We ran r2SCAN+rVV10 on CoCp(CO)2 adsorbed on amorphous Al2O3 with 7.2 OH per nm² (coverage 0.90 per nm², intact) (remark: not checked against measurements; one small patch, and a learned potential made the glass; the surface is metastable, as it has a lower form) and found that its adsorbate binding energy E_b (more negative = stronger binding) is -0.91 eV.
We ran rev-vdW-DF2 on CHC-precovered Rh(111) (3.0 CHC per nm²) with adsorbed C2H2 (A = 1.01 nm²) (remark: this method missed its lab check on clean surfaces) and found that its adsorption energy ΔE_ads (exothermic negative) is -2.66 eV and its shift in adsorption energy vs. the clean surface (positive if weaker) is 0.20 eV.
We ran ωB97M-V//r2SCAN+rVV10 on atomic O adsorbed on bare bixbyite In2O3(111) (at an adsorbate coverage of 0.56 per square nanometre) (remark: not checked against measurements; a bond of the surface opens) and found that its adsorbate binding energy E_b (more negative = stronger binding) is -2.16 eV and its adsorption energy with respect to 1/2 O2(g) is 0.52 eV.
When SiCl3CH2CHCH2 on MnP-type RhSi(011), Si-terminated, in the b < a < c axis setting is calculated with rev-vdW-DF2 (remark: this method missed its lab check), the adsorption energy ΔE_ads (exothermic negative) is -1.09 eV and the formation energy relative to CH4(g), SiH4(g), HCl(g) and H2(g) is -0.66 eV.
We ran RPA@PBEsol//r2SCAN+rVV10 on SiCl4 adsorbed on silicon (100)-(2×1) with one OH and one H on every dimer, the OH groups lined up on the same side of the row (adsorbed without dissociation, 0.85/nm²) (remark: not checked against measurements) and found that its adsorbate binding energy E_b (more negative = stronger binding) is -0.28 eV.
We ran HSE06-D3//r2SCAN+rVV10 on HfCl4 adsorbate on a clean InP(110) substrate (adsorbed without dissociation, 0.68/nm²) (remark: the same calculation in r2SCAN+rVV10 missed its lab check) and found that its adsorbate binding energy E_b (more negative = stronger binding) is -1.77 eV.
We ran r2SCAN+rVV10//rev-vdW-DF2 on SiO on Al/Ni-terminated NiAl(110) (remark: the same calculation in rev-vdW-DF2 missed its lab check) and found that its adsorption energy ΔE_ads (exothermic negative) is -2.62 eV and its reaction energy to form it from the gases H2O, SiH4 and H2 is -0.87 eV.
We ran RPBE-D3//r2SCAN+rVV10 on (2,4-dimethylpentadienyl)(ethylcyclopentadienyl)ruthenium adsorbed on amorphous SiO2 with 2.1 OSiMe3 and 2.1 OH per nm² (adsorbed without dissociation, 0.69/nm²) (remark: not checked against measurements; distant slab atoms move, so it may depend on the cell's size; one small patch, and a learned potential made the glass; the surface is metastable, as it has a lower form) and found that its adsorbate binding energy E_b (more negative = stronger binding) is -0.74 eV.
When ZrCp(NMe2)3 adsorbed on bare amorphous InGaZnO4 (adsorbed without dissociation, 0.86/nm²) is calculated with RPBE-D3//r2SCAN+rVV10 (remark: not checked against measurements; one small patch, and a learned potential made the glass; at best metastable, as a reacted form is lower in r2SCAN+rVV10), the adsorbate binding energy E_b (more negative = stronger binding) is -3.17 eV.
We ran ωB97M-V//r2SCAN+rVV10 on HfCl4 on bare germanium(111), (2×2) with adatoms and rest atoms (adsorbed without dissociation, 0.60/nm²) (remark: the same calculation in r2SCAN+rVV10 missed its lab check) and found that its adsorbate binding energy E_b (more negative = stronger binding) is -1.21 eV.
When phenol adsorbed on hydroxylated anatase TiO2(001), with 4.7 terminal OH per nm² (adsorbed without dissociation, 0.78/nm²) is calculated with HSE06-D3//r2SCAN+rVV10 (remark: not checked against measurements; the real surface's reconstruction is left out), the adsorbate binding energy E_b (more negative = stronger binding) is -1.09 eV.
When SiCl2I2 on the Si-terminated IrSi(011) surface (axes b < a < c) is calculated with RPBE//rev-vdW-DF2 (remark: the same calculation in rev-vdW-DF2 missed its lab check), the adsorption energy ΔE_ads (exothermic negative) is 0.29 eV and the formation energy relative to HCl(g), SiH4(g), HI(g) and H2(g) is -2.20 eV.
When atomic O adsorbed on GaN(0001), with three F for every four top Ga atoms (at an adsorbate coverage of 0.95 per square nanometre) is calculated with RPBE-D3//r2SCAN+rVV10 (remark: not checked against measurements; the slab has an unscreened polarization field; a bond of the surface opens), the adsorbate binding energy E_b (more negative = stronger binding) is -2.43 eV and the adsorption energy with respect to 1/2 O2(g) is 0.47 eV.
We ran rev-vdW-DF2 on adsorbed CH3F on Ir(211) (remark: this method missed its lab check) and found that its adsorption energy ΔE_ads (exothermic negative) is -0.34 eV and its reaction energy to form it from the gases CH4, HF and H2 is 0.78 eV.
We ran rev-vdW-DF2 on SiHCl3 adsorbed on Si-terminated TiSi(210) (axes b < c < a) (remark: this method missed its lab check; some starts fell apart, so it may be short-lived) and found that its adsorption energy ΔE_ads (exothermic negative) is -1.45 eV and its reaction energy to form it from the gases HCl, SiH4 and H2 is -3.87 eV.
When HF adsorbed on a free monolayer of WS2 (coverage 0.72 per nm², intact) is calculated with rev-vdW-DF2//r2SCAN+rVV10 (remark: not checked against measurements), the adsorbate binding energy E_b (more negative = stronger binding) is -0.14 eV.
When adsorbed BHF2 on Ru(0001) is calculated with rev-vdW-DF2 (remark: this method missed its lab check), the adsorption energy ΔE_ads (exothermic negative) is -0.98 eV and the reaction energy to form it from the gases HF, BH3 and H2 is -3.93 eV.
We ran r2SCAN+rVV10 on MoF6 adsorbed on bare CoSi2(111), ending in a Si-Co-Si trilayer (coverage 0.91 per nm², intact) (remark: not checked against measurements; partly dissociated, with a bond stretched by over 18%; distant slab atoms move, so it may depend on the cell's size; at best metastable, as a reacted form is lower in r2SCAN+rVV10) and found that its adsorbate binding energy E_b (more negative = stronger binding) is -2.92 eV.
When Si2Cl6 adsorbed on TiN(111) terminated by a complete O layer on the sites of the next N layer (adsorbed without dissociation, 1.08/nm²) is calculated with vdW-DF2 (remark: not checked against measurements; an idealized termination), the adsorbate binding energy E_b (more negative = stronger binding) is -0.53 eV.
When CH3 on Hf/N-terminated HfN(100) is calculated with r2SCAN+rVV10//rev-vdW-DF2 (remark: the same calculation in rev-vdW-DF2 missed its lab check; the program warned about an electronic state), the adsorption energy ΔE_ads (exothermic negative) is -2.57 eV and the ΔE_form (ref. CH4(g) and H2(g)) is -0.22 eV.
We ran r2SCAN+rVV10//rev-vdW-DF2 on SiH2F2 surface species on an MoSi2(112) slab (tetragonal, Si-terminated) (remark: the same calculation in rev-vdW-DF2 missed its lab check) and found that its adsorption energy ΔE_ads (exothermic negative) is -0.27 eV and its reaction energy to form it from the gases HF, SiH4 and H2 is -2.87 eV.
When HCOOH adsorbed on Mo(110) precovered with 2.7 CH2CHCH2 per nm² (1.12 nm² cell) is calculated with r2SCAN+rVV10//rev-vdW-DF2 (remark: the same calculation in rev-vdW-DF2 missed its lab check on clean surfaces), the adsorption energy ΔE_ads (exothermic negative) is -1.51 eV and the shift in adsorption energy vs. the clean surface (positive if weaker) is 0.42 eV.
We ran RPBE//rev-vdW-DF2 on CO2 adsorbed on Si-terminated NbSi2(10-12) (remark: the same calculation in rev-vdW-DF2 missed its lab check; the surface itself rearranges; some starts fell apart, so it may be short-lived) and found that its adsorption energy ΔE_ads (exothermic negative) is 0.23 eV and its reaction energy to form it from the gases H2O, CH4 and H2 is 2.25 eV.
We ran HSE06-D3//r2SCAN+rVV10 on adsorbed H2O2 on the hydroxylated (-111) surface of monoclinic ZrO2, with 4.5 bridging OH groups per nm² (adsorbed without dissociation, 0.75/nm²) (remark: not checked against measurements; at best metastable, as a reacted form is lower in r2SCAN+rVV10; a bond of the surface opens) and found that its adsorbate binding energy E_b (more negative = stronger binding) is -1.40 eV.
When NH2 on W(110) bearing a (2×1) half layer of O at threefold sites (adsorbed without dissociation, 0.88/nm²) is calculated with vdW-DF2 (remark: not checked against measurements), the adsorbate binding energy E_b (more negative = stronger binding) is -3.12 eV.
When NO* on Al-terminated θ-CuAl2(001) is calculated with RPBE//rev-vdW-DF2 (remark: the same calculation in rev-vdW-DF2 missed its lab check; some starts fell apart, so it may be short-lived), the adsorption energy ΔE_ads (exothermic negative) is -2.67 eV and the reaction energy to form it from the gases NH3, H2O and H2 is 1.43 eV.
When CH3CH2CH2CH3/C54-TiSi2(131) (Si/Ti-terminated, axis convention a < b < c) is calculated with r2SCAN+rVV10//rev-vdW-DF2 (remark: the same calculation in rev-vdW-DF2 missed its lab check), the adsorption energy ΔE_ads (exothermic negative) is -0.84 eV and the ΔE_form (ref. CH4(g) and H2(g)) is 1.37 eV.
We ran rev-vdW-DF2 on NiI2 adsorbed on Ni-terminated δ-Ni2Si(100) (axes b < a < c) (remark: this method missed its lab check; some starts fell apart, so it may be short-lived) and found that its adsorption energy ΔE_ads (exothermic negative) is -4.72 eV and its energy of formation from Ni(s), HI(g) and H2(g) is -3.83 eV.
When GeH4 adsorbed on the clean m-HfO2(-111) surface (adsorbed without dissociation, 0.76/nm²) is calculated with rev-vdW-DF2//r2SCAN+rVV10 (remark: not checked against measurements), the adsorbate binding energy E_b (more negative = stronger binding) is -0.37 eV.
We ran RPBE-D3//r2SCAN+rVV10 on Si(OEt)4 adsorbed on hydroxylated wurtzite ZnO(10-10), with 3.0 terminal OH, 3.0 bridging OH and 3.0 H2O per nm² (adsorbed without dissociation, 0.75/nm²) (remark: not checked against measurements) and found that its adsorbate binding energy E_b (more negative = stronger binding) is -0.95 eV.
We ran rev-vdW-DF2 on ZrI4 adsorbed on the bare (111) facet of Cu (adsorbed without dissociation, 1.14/nm²) (remark: the same calculation in r2SCAN+rVV10 missed its lab check) and found that its adsorbate binding energy E_b (more negative = stronger binding) is -2.44 eV.
When SiMe3(OH) adsorbed on bare Co(0001) (adsorbed without dissociation, 1.19/nm²) is calculated with r2SCAN+rVV10 (remark: this method missed its lab check), the adsorbate binding energy E_b (more negative = stronger binding) is -0.86 eV.